First-principles data

crystal & symmetry & method & TDDFT principal electron energy-loss peak position [eV] \\
\hline
Ir15Mo4U & R-3m & time-dependent LDA & 30.9 \\